Simulation summary

* Ba2NH (space group R3m), v(Ba)^0 center (site 1 of 2), periodic cell with 28 atoms: r2SCAN total spin moment per cell 2 Bohr magnetons, maximum spin magnetic moment on a single atom 0.433 Bohr magnetons
* MgO, Ga(Mg) center, 3.7% Ga doping: vdW-DF-cx (remark: doubtful) total spin moment per cell 0.926 Bohr magnetons, maximum spin magnetic moment on a single atom 0.313 Bohr magnetons
* α-quartz SiO2 (space group P3221), vanadium at the Si position, substituted fraction x = 1/9: WC total spin moment per cell 1 Bohr magnetons, maximum spin magnetic moment on a single atom 0.685 Bohr magnetons
* Rb5NaO2Te (space group P4/mmm), neutral Te vacancy, 36-atom cell: AM05 (remark: doubtful: the moment doesn't fit the electron count, so bands are partly filled on this k-mesh) total spin moment per cell 0.500 Bohr magnetons, maximum spin magnetic moment on a single atom 0.006 Bohr magnetons
* Ba3Sr4O7 (space group Immm), P substituting for O (site 4 of 4), 1 in 14: PBEsol total spin moment per cell 1 Bohr magnetons, maximum spin magnetic moment on a single atom 0.567 Bohr magnetons
* NiPtBi2O8 (space group P2/m), Sn substituting for Bi, 1 in 4: HSEsol total spin moment per cell 2.986 Bohr magnetons, maximum spin magnetic moment on a single atom 1.451 Bohr magnetons
* LiFeW2O8 (space group C2/c), v(W)^0 center, periodic cell with 48 atoms: r2SCAN+rVV10 (remark: not the ground state) total spin moment per cell 14 Bohr magnetons, maximum spin magnetic moment on a single atom 3.173 Bohr magnetons
* Ti4Cu2O (space group Fd-3m), In substituting for Cu, 1 in 8: HSEsol total spin moment per cell 6.507 Bohr magnetons, maximum spin magnetic moment on a single atom 0.580 Bohr magnetons
* GaAl2BP4 (space group P3m1), v(B)^0 center, periodic cell with 32 atoms: r2SCAN total spin moment per cell 1.004 Bohr magnetons, maximum spin magnetic moment on a single atom 0.230 Bohr magnetons
* ordered YSc0.5In0.5N2 (space group Pmm2), Ti(In) center, substituted fraction x = 1/4: r2SCAN (remark: doubtful) total spin moment per cell 0.320 Bohr magnetons, maximum spin magnetic moment on a single atom 0.110 Bohr magnetons
* CoFCl, neutral Co vacancy in a sheet, 36-atom cell: WC total spin moment per cell 35 Bohr magnetons, maximum spin magnetic moment on a single atom 2.611 Bohr magnetons
* CaBiO3 (space group R3), Na substituting for Ca (site 2 of 2), 12.5% Na: r2SCAN+D3(BJ) total spin moment per cell 0.999 Bohr magnetons, maximum spin magnetic moment on a single atom 0.068 Bohr magnetons
* ordered GaTe0.5S0.5 (space group Cm), Zn(Ga) center (site 1 of 6), substituted fraction x = 1/18: RS-DDH (remark: doubtful) total spin moment per cell 1 Bohr magnetons
* Sr2TeBr2 (space group P-3m1), Se(Br) center, substituted fraction x = 1/12: PBEsol+SOC total spin moment per cell 0.963 Bohr magnetons, maximum spin magnetic moment on a single atom 0.320 Bohr magnetons, largest orbital moment magnitude on any atom 0.012 Bohr magnetons
* In2Al4As3Sb3 (space group P3m1), v(In)^0 center (next to 4 As), periodic cell with 48 atoms: PBEsol (remark: doubtful: the moment doesn't fit the electron count, so bands are partly filled on this k-mesh) total spin moment per cell 1.222 Bohr magnetons, maximum spin magnetic moment on a single atom 0.285 Bohr magnetons
* α-CaF2, Rh(Ca) center, substituted fraction x = 1/8: r2SCAN+SOC total spin moment per cell 2.987 Bohr magnetons, maximum spin magnetic moment on a single atom 2.558 Bohr magnetons, largest orbital moment magnitude on any atom 0.219 Bohr magnetons